Relaxed structures from a DFT study of the etch step F2(g) → 2 F (each on 1 Ge) (F2 breaking its F-F bond) on bare Ge(111), with adatoms and rest atoms (2×2)

They can include metastable forms, forms that only their symmetry keeps from distorting, and reference structures, such as a clean host or a free molecule. Many lattices were held, and may come from another functional. Learned potentials proposed many of the starting structures, and made any amorphous part.

A slab (2 F, 75 Ge and 12 H atoms), relaxed in r2SCAN+rVV10 with the first 36 atoms held:
89
Lattice="13.8561 0 0 -6.928 11.9997 0 0 0 27.5" pbc="T T F"
H 0.021 0.011 6.003
H 6.934 0.01 6
H 3.463 1.998 6.003
H 10.391 2.024 6.003
H 0.006 4.01 6
H 6.949 4.011 6.003
H 3.463 6.024 6.003
H 10.391 5.998 6.003
H 0.022 8.011 6.003
H 6.934 8.01 6
H -3.465 10.024 6.003
H 3.463 9.998 6.003
Ge 0 0 7.544
Ge 6.928 0 7.544
Ge 3.464 2 7.544
Ge 10.392 2 7.544
Ge 0 4 7.544
Ge 6.928 4 7.544
Ge -3.464 6 7.544
Ge 3.464 6 7.544
Ge 0 8 7.544
Ge 6.928 8 7.544
Ge -3.464 10 7.544
Ge 3.464 10 7.544
Ge 4.619 0 8.36
Ge 11.547 0 8.36
Ge 1.155 2 8.36
Ge 8.083 2 8.36
Ge -2.309 4 8.36
Ge 4.619 4 8.36
Ge 1.155 6 8.36
Ge 8.083 6 8.36
Ge -2.309 8 8.36
Ge 4.619 8 8.36
Ge -5.773 10 8.36
Ge 1.155 10 8.36
Ge 4.687 0.011 10.787
Ge 8.031 1.935 10.807
Ge 1.129 2.052 10.786
Ge -2.238 4.002 10.805
Ge 4.635 4.007 10.839
Ge 1.123 5.942 10.804
Ge 8.046 6.081 10.807
Ge -2.324 8.032 10.837
Ge 4.705 8.016 10.807
Ge 8.044 9.947 10.788
Ge 1.109 10.076 10.807
Ge 4.611 11.992 10.838
Ge 9.227 4.003 11.256
Ge 2.313 8.011 11.256
Ge -4.614 11.994 11.269
Ge 9.25 0.008 11.747
Ge 12.696 1.975 11.706
Ge 2.338 3.994 11.707
Ge -1.175 6.041 11.69
Ge 5.763 5.996 11.747
Ge 5.754 2.014 11.757
Ge -4.611 8.018 11.753
Ge -1.17 10.005 11.752
Ge 5.774 10.026 11.758
Ge 2.313 0.009 13.598
Ge 9.211 4.033 13.649
Ge 2.32 8.054 13.65
Ge 12.703 1.965 14.207
Ge 2.344 3.99 14.207
Ge -1.17 6.047 14.183
Ge 9.048 0.011 14.258
Ge 5.842 1.865 14.272
Ge 5.87 6.169 14.258
Ge 9.065 8.07 14.267
Ge 5.869 9.88 14.275
Ge -1.121 10.188 14.266
Ge 10.291 2.108 14.817
Ge -0.007 4.015 14.839
Ge 7.009 4.011 14.809
Ge 10.278 5.95 14.821
Ge 3.429 6.147 14.818
Ge 0.115 8.081 14.817
Ge 3.424 9.948 14.813
Ge 3.4 1.818 14.879
Ge -3.559 10.171 14.867
Ge -6.724 11.968 14.885
Ge 6.916 0.013 15.526
Ge 6.926 8.016 15.526
Ge 9.22 4.017 16.265
Ge 2.309 8.03 16.266
Ge 2.327 0.005 16.446
F -0.021 4.039 16.609
F 2.35 0.028 18.206

A slab (2 F, 75 Ge and 12 H atoms), relaxed in r2SCAN+rVV10 with the first 36 atoms held:
89
Lattice="13.8561 0 0 -6.928 11.9997 0 0 0 27.5" pbc="T T F"
H 0.021 0.011 6.003
H 6.934 0.01 6
H 3.463 1.998 6.003
H 10.391 2.024 6.003
H 0.006 4.01 6
H 6.949 4.011 6.003
H 3.463 6.024 6.003
H 10.391 5.998 6.003
H 0.022 8.011 6.003
H 6.934 8.01 6
H -3.465 10.024 6.003
H 3.463 9.998 6.003
Ge 0 0 7.544
Ge 6.928 0 7.544
Ge 3.464 2 7.544
Ge 10.392 2 7.544
Ge 0 4 7.544
Ge 6.928 4 7.544
Ge -3.464 6 7.544
Ge 3.464 6 7.544
Ge 0 8 7.544
Ge 6.928 8 7.544
Ge -3.464 10 7.544
Ge 3.464 10 7.544
Ge 4.619 0 8.36
Ge 11.547 0 8.36
Ge 1.155 2 8.36
Ge 8.083 2 8.36
Ge -2.309 4 8.36
Ge 4.619 4 8.36
Ge 1.155 6 8.36
Ge 8.083 6 8.36
Ge -2.309 8 8.36
Ge 4.619 8 8.36
Ge -5.773 10 8.36
Ge 1.155 10 8.36
Ge 4.683 0.015 10.789
Ge 8.03 1.938 10.806
Ge 1.127 2.056 10.786
Ge -2.239 4.008 10.804
Ge 4.634 4.01 10.839
Ge 1.122 5.946 10.804
Ge 8.043 6.085 10.806
Ge -2.328 8.039 10.836
Ge 4.703 8.02 10.807
Ge 8.042 9.954 10.788
Ge 1.106 10.078 10.806
Ge 4.609 11.996 10.839
Ge 2.31 0.001 11.277
Ge 9.227 4.007 11.255
Ge 2.312 8.014 11.256
Ge 9.248 0.011 11.747
Ge 12.694 1.98 11.705
Ge 2.336 3.998 11.705
Ge -1.176 6.046 11.688
Ge 5.761 6.001 11.747
Ge 5.753 2.018 11.758
Ge -4.616 8.024 11.754
Ge -1.174 10.01 11.753
Ge 5.772 10.031 11.76
Ge 2.306 0.021 13.608
Ge 9.199 4.044 13.648
Ge 2.314 8.072 13.649
Ge 12.698 1.975 14.206
Ge 2.338 4 14.205
Ge -1.176 6.059 14.18
Ge 9.042 0.02 14.258
Ge 5.836 1.873 14.274
Ge 5.865 6.18 14.258
Ge 9.061 8.083 14.269
Ge 5.865 9.892 14.279
Ge -1.132 10.197 14.266
Ge 10.284 2.118 14.814
Ge -0.014 4.026 14.834
Ge 7 4.021 14.812
Ge 10.272 5.96 14.819
Ge 3.423 6.158 14.812
Ge 0.109 8.093 14.816
Ge 3.42 9.958 14.82
Ge 3.395 1.831 14.881
Ge -3.567 10.185 14.879
Ge -6.729 11.98 14.893
Ge 6.911 0.019 15.524
Ge 6.922 8.026 15.527
Ge 9.218 4.027 16.263
Ge 2.303 8.032 16.264
Ge 2.327 0.028 16.459
F -0.025 4.043 16.604
F 2.395 0.073 18.218
